Calculated properties

Formula; Case; Method; Remark; Result
amorphous Si2N2O; reaction Si-N + CH3OH → Si-OCH3 + H-N of one molecule with one Si-N bond, at one 1.69 Å bond picked as typical, with the attacked Si bonded to 1 O and 3 N, and the leaving N to 3 Si at angles of 90° and 156° to the bond; PBE0-D3(BJ) on r²SCAN+rVV10 geometries; "the same calculation in r2SCAN+rVV10 missed its lab check on reaction energies; a learned potential made the glass; other bonds change too; the attacked bond doesn't fully break"; reaction energy (from the free gas and the empty glass, negative if favourable) 2.50 eV
the reaction HfI3* → HfI2* + I* on Hf/N-terminated HfN(100); -; r²SCAN+rVV10//rev-vdW-DF2; this method puts whole depositions too far uphill; reaction energy (each species adsorbed separately) -0.09 eV
the reaction acac* → CH3C(O)CHC(CH2)O* + H* on Al-terminated Ni2Al3(10-11); acac: acetylacetonate; optB88-vdW//rev-vdW-DF2; not checked against measurements; reaction energy (each species adsorbed separately) -0.70 eV
surface step NH3* + F* → NH2* + HF* on the Mo/Si-terminated (110) surface of tetragonal MoSi2; -; rev-vdW-DF2; not checked against measurements; reaction energy (each species adsorbed separately) 1.01 eV